Calculated properties

amorphous oxide with a metal composition of In:Ga:Zn = 4:2:3, O atom (bonded to 1 In, 1 Ga and 1 Zn; 3.24 Å from the defect) at an O vacancy holding one H (charge -1; as H on metal; the missing O was bonded to 1 In, 1 Ga and 1 Zn; nearest metals Zn at 1.8 Å, In at 1.8 Å, In at 2.8 Å, In at 2.9 Å and Ga at 3.1 Å) / LAK on r2SCAN geometries (remark: such values missed their lab check; a learned potential made the glass; metals trap two of the electrons, and in HSE06 such forms are almost never as stable as charge +1) / ¹⁷O quadrupolar coupling constant C_Q: 3.75 MHz
amorphous In-Ga-Zn oxide (In:Ga:Zn = 1:2:1), O atom (bonded to 3 In and 1 Ga; 3.02 Å from the defect) at an O vacancy (charge 0; the missing O was bonded to 1 In, 2 Ga and 1 Zn; nearest metals In at 1.4 Å, Ga at 1.8 Å, Zn at 2.5 Å, Ga at 2.5 Å and Ga at 3.5 Å) / DFT (r2SCAN) (remark: such values missed their lab check; a learned potential made the glass; the sign means little, as η is near 1) / ¹⁷O quadrupolar coupling constant C_Q: -2.15 MHz / asymmetry η$_Q$ of the quadrupole coupling tensor: 0.96
amorphous oxide with a metal composition of In:Ga:Zn = 1:1:2, O atom (bonded to 1 Ga and 3 Zn; 3.92 Å from the defect) at interstitial H (charge +1; as a hydroxyl; nearest metals Ga at 2.3 Å, Zn at 2.4 Å, Zn at 2.5 Å, Zn at 2.6 Å and In at 3.1 Å) / HSE06 on r2SCAN geometries (remark: such values missed their lab check; a learned potential made the glass) / ¹⁷O quadrupolar coupling constant C_Q: 3.33 MHz
amorphous InGaO_x (In/Ga = 1/2), O atom (bonded to 2 In and 1 Ga at 1.87 to 2.09 Å), defect-free quenched configuration #2 / DFT (r2SCAN) (remark: such values missed their lab check; a learned potential made the glass) / ¹⁷O quadrupolar coupling constant C_Q: 5.12 MHz / asymmetry η$_Q$ of the quadrupole coupling tensor: 0.33
amorphous InGaO_x (In/Ga = 1/1), O atom (bonded to 1 In and 2 Ga at 1.82 to 2.14 Å), defect-free quenched configuration #3 / HSE06 on r2SCAN geometries (remark: such values missed their lab check; a learned potential made the glass) / ¹⁷O quadrupolar coupling constant C_Q: 5.72 MHz
amorphous InGaZnO4 (cooled at 270 K/ps), O atom (bonded to 1 In, 2 Ga and 1 Zn; 2.40 Å from the defect) at an O vacancy (charge +2; the missing O was bonded to 1 Ga and 2 Zn; nearest metals Ga at 2.0 Å, Ga at 3.0 Å, Zn at 3.0 Å, Zn at 3.0 Å and Ga at 3.1 Å) / DFT (r2SCAN) (remark: such values missed their lab check; a learned potential made the glass; includes a lasting rearrangement of the glass) / ¹⁷O quadrupolar coupling constant C_Q: -4.02 MHz / asymmetry η$_Q$ of the quadrupole coupling tensor: 0.80
amorphous InZnO_x (In/Zn = 1/3), O atom (bonded to 4 Zn; 3.46 Å from the defect) at interstitial H (charge -1; as H on metal; nearest metals Zn at 1.6 Å, Zn at 1.9 Å, In at 2.7 Å, Zn at 2.9 Å and Zn at 2.9 Å) / DFT (r2SCAN) (remark: such values missed their lab check; a learned potential made the glass; usually not the lowest form at this charge; includes a lasting rearrangement of the glass) / ¹⁷O quadrupolar coupling constant C_Q: -1.45 MHz / asymmetry η$_Q$ of the quadrupole coupling tensor: 0.34
amorphous oxide with a metal composition of In:Ga:Zn = 2:1:1, O atom (bonded to 2 In and 2 Zn; 3.34 Å from the defect) at interstitial H (charge -1; as a hydroxyl; nearest metals In at 2.5 Å, In at 2.7 Å, Zn at 2.8 Å, Zn at 2.8 Å and In at 2.9 Å) / LAK on r2SCAN geometries (remark: such values missed their lab check; a learned potential made the glass; the structure isn't a minimum in HSE06; metals trap two of the electrons, and in HSE06 such forms are almost never as stable as charge +1; includes a lasting rearrangement of the glass) / ¹⁷O quadrupolar coupling constant C_Q: 2.87 MHz
amorphous oxide with a metal composition of In:Ga:Zn = 1:3:2, O atom (bonded to 2 In, 1 Ga and 1 Zn at 1.85 to 2.41 Å), defect-free quenched configuration #5 / DFT (r2SCAN) (remark: such values missed their lab check; a learned potential made the glass) / ¹⁷O quadrupolar coupling constant C_Q: 2.63 MHz / asymmetry η$_Q$ of the quadrupole coupling tensor: 0.49
amorphous oxide with a metal composition of In:Ga:Zn = 2:3:1, O atom (bonded to 2 In, 1 Ga and 1 Zn; 3.00 Å from the defect) at an O vacancy holding two H (charge 0; as two H on metals; the missing O was bonded to 1 In and 2 Ga; nearest metals Ga at 1.8 Å, In at 2.1 Å, Ga at 2.5 Å, Zn at 3.3 Å and Ga at 3.4 Å) / HSE06 on r2SCAN geometries (remark: such values missed their lab check; a learned potential made the glass) / ¹⁷O quadrupolar coupling constant C_Q: -3.16 MHz
amorphous oxide with a metal composition of In:Ga:Zn = 1:1:4, O atom (bonded to 1 In and 3 Zn; 3.61 Å from the defect) at interstitial H (charge -1; as a hydroxyl; nearest metals Zn at 2.2 Å, Zn at 2.7 Å, In at 2.7 Å, Zn at 2.7 Å and Zn at 2.8 Å) / DFT (r2SCAN) (remark: such values missed their lab check; a learned potential made the glass; it may ionize in a larger cell; metals trap two of the electrons, and in HSE06 such forms are almost never as stable as charge +1) / ¹⁷O quadrupolar coupling constant C_Q: 3.26 MHz / asymmetry η$_Q$ of the quadrupole coupling tensor: 0.47
amorphous GaZnO_x (Ga/Zn = 5/1), O atom (bonded to 3 Ga; 3.08 Å from the defect) at an O vacancy holding one H (charge +1; as H on metal; the missing O was bonded to 3 Ga; nearest metals Ga at 1.8 Å, Ga at 2.0 Å, Ga at 2.0 Å, Zn at 3.2 Å and Ga at 3.4 Å) / HSE06 on r2SCAN geometries (remark: such values missed their lab check; a learned potential made the glass; includes a lasting rearrangement of the glass) / ¹⁷O quadrupolar coupling constant C_Q: 5.58 MHz
amorphous InGaO_x (In/Ga = 1/5), O atom (bonded to 3 Ga; 2.64 Å from the defect) at an O vacancy holding one H (charge +1; as H on metal; the missing O was bonded to 3 Ga; nearest metals Ga at 1.9 Å, Ga at 2.1 Å, Ga at 2.3 Å, In at 3.0 Å and Ga at 3.4 Å) / HSE06 on r2SCAN geometries (remark: such values missed their lab check; a learned potential made the glass) / ¹⁷O quadrupolar coupling constant C_Q: 6.29 MHz
amorphous GaZnO_x (Ga/Zn = 1/1), O atom (bonded to 2 Ga and 1 Zn; 3.58 Å from the defect) at interstitial H (charge -1; as a hydroxyl; nearest metals Zn at 2.3 Å, Ga at 2.3 Å, Ga at 2.5 Å, Ga at 3.2 Å and Zn at 3.3 Å) / DFT (r2SCAN) (remark: such values missed their lab check; a learned potential made the glass; it may ionize in a larger cell; metals trap two of the electrons, and in HSE06 such forms are almost never as stable as charge +1; includes a lasting rearrangement of the glass) / ¹⁷O quadrupolar coupling constant C_Q: 3.49 MHz / asymmetry η$_Q$ of the quadrupole coupling tensor: 0.39
amorphous GaZnO_x (Ga/Zn = 1/5), O atom (bonded to 1 Ga and 3 Zn; 3.18 Å from the defect) at an O vacancy (charge 0; the missing O was bonded to 4 Zn; nearest metals Zn at 1.4 Å, Zn at 1.9 Å, Zn at 1.9 Å, Ga at 3.3 Å and Zn at 3.5 Å) / HSE06 on r2SCAN geometries (remark: such values missed their lab check; a learned potential made the glass) / ¹⁷O quadrupolar coupling constant C_Q: -2.65 MHz
amorphous oxide with a metal composition of In:Ga:Zn = 10:1:1, O atom (bonded to 3 In and 1 Zn; 2.75 Å from the defect) at an O vacancy holding one H (charge +1; as H on metal; the missing O was bonded to 3 In and 1 Zn; nearest metals In at 2.1 Å, In at 2.2 Å, Zn at 2.4 Å, In at 2.8 Å and In at 3.4 Å) / HSE06 on r2SCAN geometries (remark: such values missed their lab check; a learned potential made the glass) / ¹⁷O quadrupolar coupling constant C_Q: 2.01 MHz